Simulation summary

rev-vdW-DF2//r2SCAN+rVV10 predicts that the etch step (*O)2SiF2 + CF2(g) → (*O)SiF2-CF2-*O (CF2 inserting into the Si-O back bond; once the site has reacted with 1 HF) on OH-terminated α-cristobalite SiO2(101) (4.9 single silanols/nm²) (A = 1.63 nm² per surface cell) (remark: r2SCAN+rVV10 missed its lab check on barriers) has a reaction barrier with respect to the adsorbed reactant of 0.61 eV, a transition-state energy relative to the separated reactants of 0.22 eV and a reverse barrier of 1.17 eV.
r2SCAN+rVV10 gives the etch step *WOF3 + *F → WOF4(g) (the W is an adatom, and takes F from the terrace) on W(110) with 8.0 F/nm² on the terrace (A = 1.13 nm² per surface cell) (remark: not checked against measurements) an E_act of 0.90 eV, a reverse activation barrier relative to an intermediate of 0.06 eV and an overall barrier including desorption (largest rise from any state to a later one) of 3.94 eV.